Simulation summary

Compound  Space group  expt.  Functional  Density [g/cm³]  Energy above competing phases [meV/atom]  Cohesive energy [eV/atom]  States at Fermi level [per eV per atom]
epsilon-titanium(II) oxide  -  TiO (phase not stated): density = 4.888 g/cm³ (298 K), cohesive energy = 1238.8 kJ/mol (enthalpy of atomisation at 298.15 K)  r2SCAN  5.17  -70  6.57  0.09
RbLa4InTe4  P2/m  -  r²SCAN+rVV10  5.72  49  4.57  0.24